{"formula": "aluminum zirconium hafnium oxide glass (Zr/(Al+Zr+Hf) = 0.35, Hf/(Al+Zr+Hf) = 0.07)", "xc": "r²SCAN with HSE06's shift", "remark": "a learned potential made the glass", "calculated Tauc optical gap [eV]": 5.44, "n (λ = 633 nm)": 1.932}
{"formula": "lanthanum aluminum tellurium oxide glass (Te/(La+Al+Te) = 0.34, Al/(La+Al+Te) = 0.08)", "xc": "r²SCAN with HSE06's shift", "remark": "a learned potential made the glass", "calculated Tauc optical gap [eV]": 3.82, "n (λ = 633 nm)": 2.032}
{"formula": "titanium aluminum tantalum oxide glass (Al/(Ti+Al+Ta) = 0.28, Ta/(Ti+Al+Ta) = 0.09)", "xc": "r²SCAN with HSE06's shift", "remark": "a learned potential made the glass", "calculated Tauc optical gap [eV]": 4.14, "n (λ = 633 nm)": 2.214}
{"formula": "aluminum calcium silicon boron oxide glass (Ca/(Al+Ca+Si+B) = 0.25, Si/(Al+Ca+Si+B) = 0.25, B/(Al+Ca+Si+B) = 0.07)", "xc": "r²SCAN with HSE06's shift", "remark": "a learned potential made the glass", "calculated Tauc optical gap [eV]": 6.09, "n (λ = 633 nm)": 1.617}
{"formula": "tantalum yttrium lanthanum oxide glass (Y/(Ta+Y+La) = 0.22, La/(Ta+Y+La) = 0.19)", "xc": "r²SCAN with HSE06's shift", "remark": "a learned potential made the glass", "calculated Tauc optical gap [eV]": 4.95, "n (λ = 633 nm)": 2.072}
{"formula": "Hf-Te-O glass (cation ratio Hf:Te = 65:35)", "xc": "r²SCAN with HSE06's shift", "remark": "a learned potential made the glass", "calculated Tauc optical gap [eV]": 4.04, "n (λ = 633 nm)": 2.106}
{"formula": "Se-Ge-Sb-As glass (29 at.% Ge, 24 at.% Sb and 17 at.% As, balance Se)", "xc": "r²SCAN with HSE06's shift", "remark": "a learned potential made the glass; this method failed a lab check: Tauc gap, between like materials", "calculated Tauc optical gap [eV]": 0.535}
{"formula": "IGTO glass (Ga:In:Sn = 48:28:24)", "xc": "r²SCAN with HSE06's shift", "remark": "a learned potential made the glass", "calculated Tauc optical gap [eV]": 2.39, "n (λ = 633 nm)": 2.027}
{"formula": "lanthanum zirconium aluminum oxide glass (Zr/(La+Zr+Al) = 0.35, Al/(La+Zr+Al) = 0.21)", "xc": "r²SCAN with HSE06's shift", "remark": "a learned potential made the glass", "calculated Tauc optical gap [eV]": 5.34, "n (λ = 633 nm)": 2.037}
{"formula": "LaON glass (42.6 at.% La, 44.2 at.% O and 13.2 at.% N)", "xc": "r²SCAN with HSE06's shift", "remark": "a learned potential made the glass", "calculated Tauc optical gap [eV]": 2.95, "n (λ = 633 nm)": 2.280}
{"formula": "hafnium magnesium oxide glass (Hf0.88Mg0.12O1.88)", "xc": "r²SCAN with HSE06's shift", "remark": "a learned potential made the glass", "calculated Tauc optical gap [eV]": 5.50, "n (λ = 633 nm)": 2.062}
{"formula": "amorphous Zr47La28Al25 oxynitride with 35% N", "xc": "r²SCAN with HSE06's shift", "remark": "a learned potential made the glass", "calculated Tauc optical gap [eV]": 3.45, "n (λ = 633 nm)": 2.273}